{"formula": "pristine RuAl (110) facet", "case": "Si atom (in C6H15O3Si; bonded to 3 O, and to Ru of the surface) of reacted Si(OEt)4 (split into C6H15O3Si (on Al and Ru) and C2H5O (on Al and Ru)), at a coverage of 1.00/nm²", "xc": "PBEsol ΔSCF on r²SCAN+rVV10 geometries", "remark": "its lab check passed, but had no case like this; other products may be lower", "core-level Si 2p3/2 binding energy (from the Fermi level, calibrated to one measured line) [eV]": 101.28}
{"formula": "aluminum arsenide", "case": "ruthenium substitutional on aluminum, defects of charge +1, ignoring scattering from mobile carriers", "xc": "HSE06 (partly with r²SCAN force constants) + T-matrix and Boltzmann transport", "remark": "the same calculation in r2SCAN missed its lab check on dopants that give free carriers; the defect's scattering is probably a little low", "threshold defect concentration (lowering the lattice thermal conductivity at 300 K by 10%) [cm⁻³]": 5.4e+18, "threshold defect concentration (lowering the lattice thermal conductivity at 300 K by 50%) [cm⁻³]": 7.5e+19}
{"formula": "HCOO/Ru(0001)", "case": "slab cell with a surface area of 1.02 nm²", "xc": "rev-vdW-DF2", "remark": "a forced packing, past saturation", "work function (11.8 per nm²) [eV]": 7.60, "mean Bader charge per adsorbate (11.8 per nm²) [e]": -0.44}
{"formula": "zinc-blende cadmium sulfide", "sg": "F-43m, #216", "case": "tungsten substitutional on cadmium", "xc": "DD-RSH-CAM", "distance from the W atom to its nearest neighbour, S (charge +1) [Å]": 2.38, "displacement of the W atom from the lattice site (charge +1) [Å]": 0.07}
{"formula": "amorphous SiO2 with 4.1 OH per nm²", "case": "etch step (*O)2SiF(OH) + HCl(g) → (*O)SiClF(OH) + *OH (HCl breaking the Si-O back bond), at a site where one Si atom starts bonded to F at 1.59, O at 1.59, O at 1.61, O at 1.63 Å, 1.45 nm² cell", "xc": "ωB97M-V//r²SCAN+rVV10 with a CCSD(T) cluster correction", "remark": "not checked against measurements; one patch of a glass that a learned potential made; one site of one small amorphous model; the reference surface relaxed to a lower form; the surface is metastable, as it has a lower form", "adsorption energy before reaction (negative if bound) [eV]": -0.41, "reaction energy (from the separated reactants to the product) [eV]": 0.40}
{"formula": "clean Co(0001) surface", "case": "tricarbonyl(trimethylenemethane)ruthenium adsorbed on a full inhibitor layer of acetic acid (bound by AcOH → C2H3O2* + ½ H2; 6.8 per nm²), in-plane cell area 1.47 nm²", "xc": "transition-state theory on optB88-vdW//r²SCAN+rVV10", "remark": "not checked against measurements; with estimated vibrations", "log10 of the rate constant of molecular desorption in s⁻¹ (150 °C)": 11.9, "log10 of the rate constant of molecular desorption in s⁻¹ (250 °C)": 13.0}
{"formula": "gaseous TaCl4(dmae)⁻", "case": "doublet, anion of: tetrachloro(2-dimethylaminoethoxo)tantalum", "xc": "ωB97X-D3(BJ)", "smallest Cl-Ta-N angle [degrees]": 82, "largest Cl-Ta-N angle [degrees]": 176, "smallest Cl-Ta-O angle [degrees]": 88, "largest Cl-Ta-O angle [degrees]": 156, "N-Ta-O angle [degrees]": 75}
{"formula": "charge-compensated La/Ge co-doped polar orthorhombic Hf0.5Zr0.5O2 (Pca2_1) with La on 12.5% and Ge on 6.25% of cation sites and vacancies on 3.12% of O sites", "case": "stress-free, one Hf13Zr13La4Ge2O62 SQS, monodomain, 1 = long axis, 3 = polarization direction with fluorite as the nonpolar reference", "xc": "DFT-PBEsol", "remark": "not checked against measurements", "elastic constant C44 [GPa]": 55, "elastic constant C55 [GPa]": 46, "elastic constant C66 [GPa]": 77}
{"formula": "oxygen vacancy with incorporated fluorine near the interface between amorphous HfO2 and the amorphous InGa3Zn2O8 beneath it", "case": "depth in a-InGa3Zn2O8 = 0.7 Å, relative to interface 1", "xc": "DFT-HSE06", "remark": "one site in one model; a nearby site is lower; a lower state of another sort isn't counted; a lower structure may be missing; not checked against measurements", "binding energy (positive if bound) relative to interstitial F 5.4 Å into the amorphous InGa3Zn2O8 (Fermi level at the VBM of amorphous InGa3Zn2O8) [eV]": -2.22, "binding energy (positive if bound) relative to interstitial F 5.4 Å into the amorphous InGa3Zn2O8 (Fermi level at mid-gap of amorphous InGa3Zn2O8) [eV]": 0.64, "binding energy (positive if bound) relative to interstitial F 5.4 Å into the amorphous InGa3Zn2O8 (Fermi level at the CBM of amorphous InGa3Zn2O8) [eV]": 1.18}
{"formula": "amorphous In-Ga-Zn oxide (In:Ga:Zn = 2:1:1)", "case": "O atom (bonded to 4 In; 2.95 Å from the defect) at an O vacancy (charge +2; the missing O was bonded to 3 In and 1 Zn; nearest metals In at 2.2 Å, In at 2.6 Å, Zn at 2.7 Å, In at 2.7 Å and In at 3.3 Å)", "xc": "LAK on r²SCAN geometries", "remark": "such values missed their lab check; a learned potential made the glass; includes a lasting rearrangement of the glass", "quadrupole coupling C_Q of ¹⁷O [MHz]": -2.54}
{"formula": "amorphous multicomponent oxide with In, Ga and Zn cations in a mole ratio of 1:2:1", "case": "H atom (neighbours In at 1.79 Å (which has 5 O), Ga at 2.02 Å (5 O), Zn at 2.04 Å (4 O); nearest O at 2.37 and 2.41 Å) at an O vacancy holding one H (charge 0; as H on metal; the missing O was bonded to 1 In and 2 Ga; nearest metals In at 1.5 Å, Ga at 1.8 Å, Zn at 2.3 Å, Ga at 2.8 Å and Zn at 3.7 Å)", "xc": "DFT-r2SCAN", "remark": "not checked against measurements; a learned potential made the glass; this form is never the stable one in HSE06", "isotropic ¹H hyperfine coupling [MHz]": 24.1, "principal ¹H hyperfine value (smallest in size) [MHz]": 23.2, "principal ¹H hyperfine value (middle in size) [MHz]": 23.5, "principal ¹H hyperfine value (largest in size) [MHz]": 25.7}
{"formula": "gas-phase reaction AlBrI2 → AlI2 + Br", "xc": "a collision-limit estimate on ωB97M-V//PBE0-D3(BJ) with Lindemann falloff", "remark": "not checked against measurements", "log10 of an upper bound on the rate constant in s⁻¹ (300 °C, in 100 Pa of N2)": -22.2}